formula & symmetry & system & method & result \\
\hline
Cu2AsCl & P-6m2 & at 8 GPa & LDA & average DOS within approximately ±0.4 eV of the Fermi level 0.269 states/eV per atom \\
ordered Ge0.5Si0.5C & P-6m2, #187 & - & GW (G₀W₀@PBE) & calculated electronic band gap 2.1 eV \\